Compound & Space group & Case & Method & Result \\
\hline
(001) lead sesquioxide surface & Pnma & film thickness 5.9 Å & HISS & calculated minimum vertical band gap 2.896 eV \\
Ni5Pt2Fe2Mn & P4/mmm & Cu replacing Ni (Cu_Ni) (next to 4 Fe, 4 Ni and 4 Pt), doped with 20% copper & PBEsol & a 2.616 Å; c-axis lattice parameter 17.48 Å; ⟨dNN⟩ (dopant site, 12-fold coordination) 2.597 Å; atomic volume change ΔΩ/Ω0 0.885 % \\